formula & space group & functional & mass per unit volume [g/cm^3] & decomposition energy (negative if stable) [meV/atom] & atomisation energy per atom [eV atom⁻¹] & Fermi-level density of states [per eV per atom] & observed \\
\hline
Sr$_{4}$In$_{2}$N & #65 & DFT (r2SCAN) & 4.69 & -23 & 3.04 & 0.42 & Sr4In2N (tetragonal, I41/amd): density = 4.69 g/cm³ (calculated from X-ray cell) \\
Hf$_{2}$WTc$_{2}$Os & #123 & DFT (r2SCAN) & 15.63 & 8 & 7.39 & 0.22 & - \\